Computed values

Calculations on the reaction Mo(CO)6 → Mo(CO)5* + CO at a full inhibitor layer of 2,2,6,6-tetramethyl-3,5-heptanedione (enol) (bound by Hthd + OH* → C11H19O2* + H2O; 1.4 per nm²) on amorphous SiO$_{2}$ with 4.1 OH/nm² (1.45 nm² supercell, gas pressure 10 Pa) with transition-state theory on ωB97M-V//r2SCAN+rVV10 (remark: not checked against measurements; an unconfirmed saddle; one patch of a glass that a learned potential made; the reference layer relaxed to a lower form; the slab has a lower form; with estimated vibrations) yield an activation energy for reaction out of the adsorbed state from the Arrhenius equation at 250 °C of 1.59 eV, a log k (base 10, k in s⁻¹) for the surface reaction from the adsorbed state at 250 °C of -3.2, a log k$_{b}$ (base 10, backward reaction, s⁻¹) at 250 °C of 6.2 and a log10 of the reaction probability at 250 °C of -14.5.